Computed values

At the HSE06-D3(BJ)//r²SCAN+rVV10 level, the reaction HfCl4 → HfCl3* + Cl* at a full inhibitor layer of dichlorodimethylsilane (bound by SiMe2Cl2 + H* → SiC2H6Cl* + HCl; 3.3 per nm²), less one molecule per cell, on amorphous HfO2 with 6.7 OH per nm² (1.19 nm² cell) (remark: not checked against measurements; one patch of a glass that a learned potential made) shows a reaction energy with the products still adsorbed, referenced to the separated reactants of -1.44 eV.